First-principles data

With r²SCAN, we obtain for W4TaMo3 (space group Pm) a mean distance from Mo to its 12 nearest neighbours of 2.865 Å and a mean distance from Ta to its 12 nearest neighbours of 2.922 Å.
With GGA-PBEsol, we obtain for MoNbB4 (space group Immm, orthorhombic) a mean distance from Mo to its 12 nearest neighbours of 2.408 Å.